First-principles data

With RPBE, we obtain for an isolated Ru adatom on Cu(100) whose top layer contains Cr at a fraction of 1/4 (remark: the same calculation in r2SCAN+rVV10 missed its lab check on metal adatoms; functionals disagree on its spin; the added element's arrangement is assumed) an energy of adsorption from the free atom (negative for stable adsorption) of -4.076 eV.